GaIrRuHf [F4̄3m, cubic], 600 K | r2SCAN | cubic anharmonic force as a percentage of the harmonic force at classical thermal displacements: 15 | Γ_4ph as a percentage of Γ_total for heat-carrying phonons: 16 | 100 × κC/(κP + κC): 2
WOCl₄ (tungsten oxytetrachloride) [I4, tetragonal], 300 K | r²SCAN+rVV10 | cubic anharmonic force as a percentage of the harmonic force at classical thermal displacements: 15 | Γ_4ph as a percentage of Γ_total for heat-carrying phonons: 24 | 100 × κC/(κP + κC): 5
BaPtB₂O₆ [R3̄, rhombohedral], 600 K | r2SCAN | cubic anharmonic force as a percentage of the harmonic force at classical thermal displacements: 19 | Γ_4ph as a percentage of Γ_total for heat-carrying phonons: 15 | 100 × κC/(κP + κC): 9
MgSiF6 [R-3], at 600 K | r2SCAN | cubic anharmonic force as a percentage of the harmonic force at classical thermal displacements: 19 | Γ_4ph as a percentage of Γ_total for heat-carrying phonons: 37 | 100 × κC/(κP + κC): 14
Bi₂Si₃O₉ [P6₃/m, hexagonal], 300 K | r2SCAN | cubic anharmonic force as a percentage of the harmonic force at classical thermal displacements: 13 | Γ_4ph as a percentage of Γ_total for heat-carrying phonons: 13 | 100 × κC/(κP + κC): 11
orthorhombic perovskite praseodymium indate, 300 K | r2SCAN | cubic anharmonic force as a percentage of the harmonic force at classical thermal displacements: 16 | Γ_4ph as a percentage of Γ_total for heat-carrying phonons: 14 | 100 × κC/(κP + κC): 12
ZnKP [P6₃/mmc, hexagonal], 300 K | r2SCAN | cubic anharmonic force as a percentage of the harmonic force at classical thermal displacements: 20 | Γ_4ph as a percentage of Γ_total for heat-carrying phonons: 22 | 100 × κC/(κP + κC): 1
SrMnO₄B [Pnma, orthorhombic], 600 K | r²SCAN+U | cubic anharmonic force as a percentage of the harmonic force at classical thermal displacements: 19 | Γ_4ph as a percentage of Γ_total for heat-carrying phonons: 19 | 100 × κC/(κP + κC): 30
Pt₂NiMgO₆ [Cmmm, orthorhombic], 600 K | r²SCAN+U | cubic anharmonic force as a percentage of the harmonic force at classical thermal displacements: 17 | Γ_4ph as a percentage of Γ_total for heat-carrying phonons: 16 | 100 × κC/(κP + κC): 3
AlAu [P2₁/m, monoclinic], 300 K | r2SCAN | cubic anharmonic force as a percentage of the harmonic force at classical thermal displacements: 23 | Γ_4ph as a percentage of Γ_total for heat-carrying phonons: 16 | 100 × κC/(κP + κC): 5
LiNbO3-type nickel titanate, 600 K | r²SCAN+U | cubic anharmonic force as a percentage of the harmonic force at classical thermal displacements: 22 | Γ_4ph as a percentage of Γ_total for heat-carrying phonons: 8 | 100 × κC/(κP + κC): 11
GaCaB₃O₇ [Cmme, orthorhombic], 600 K | r2SCAN | cubic anharmonic force as a percentage of the harmonic force at classical thermal displacements: 15 | Γ_4ph as a percentage of Γ_total for heat-carrying phonons: 19 | 100 × κC/(κP + κC): 26
CoPO₄ (cobalt(III) phosphate) [Pnma, orthorhombic], 300 K | r²SCAN+U | cubic anharmonic force as a percentage of the harmonic force at classical thermal displacements: 13 | Γ_4ph as a percentage of Γ_total for heat-carrying phonons: 5 | 100 × κC/(κP + κC): 5
Al₂CaSiN₄ [Pmn2₁, orthorhombic], 600 K | r2SCAN | cubic anharmonic force as a percentage of the harmonic force at classical thermal displacements: 18 | Γ_4ph as a percentage of Γ_total for heat-carrying phonons: 5 | 100 × κC/(κP + κC): 4
ZnBa₂SbP [P2₁/m, monoclinic], 300 K | r²SCAN+rVV10 | cubic anharmonic force as a percentage of the harmonic force at classical thermal displacements: 21 | Γ_4ph as a percentage of Γ_total for heat-carrying phonons: 12 | 100 × κC/(κP + κC): 4
CsSb₂S₄ [P1̄, triclinic], 300 K | r²SCAN+rVV10 | cubic anharmonic force as a percentage of the harmonic force at classical thermal displacements: 20 | Γ_4ph as a percentage of Γ_total for heat-carrying phonons: 9 | 100 × κC/(κP + κC): 18